Calculated properties

We ran r2SCAN+rVV10 on a-La24.7Zr12.7O62.5 (remark: a learned potential made the glass) and found that its Cahill-Watson-Pohl minimum thermal conductivity at room temperature is 0.80 W/mK, its high-temperature minimum thermal conductivity (Cahill model) is 0.87 W/mK, its longitudinal acoustic velocity is 4.85 km/s and its shear-wave velocity V_S is 2.46 km/s.
We ran r2SCAN+rVV10 on amorphous Si91La9 oxide (remark: a learned potential made the glass; the cells have voids) and found that its material density is 2.67 g/cm³.
When amorphous Sb29Ge21In10Se40 is calculated with r2SCAN+rVV10 (remark: a learned potential made the glass), the phonon heat capacity C_v(500 K) in the harmonic approximation is 0.263 J g⁻¹ K⁻¹ and the phonon heat capacity C_v(600 K) in the harmonic approximation is 0.264 J g⁻¹ K⁻¹.
We ran r2SCAN+rVV10 on amorphous Si71La21B8 oxynitride with 67% N (remark: a learned potential made the glass) and found that its phonon heat capacity C_v(100 K) in the harmonic approximation is 0.175 J g⁻¹ K⁻¹, its phonon heat capacity C_v(150 K) in the harmonic approximation is 0.279 J g⁻¹ K⁻¹, its phonon heat capacity C_v(200 K) in the harmonic approximation is 0.371 J g⁻¹ K⁻¹, its phonon heat capacity C_v(250 K) in the harmonic approximation is 0.449 J g⁻¹ K⁻¹, its phonon heat capacity C_v(300 K) in the harmonic approximation is 0.515 J g⁻¹ K⁻¹ and its phonon heat capacity C_v(400 K) in the harmonic approximation is 0.612 J g⁻¹ K⁻¹.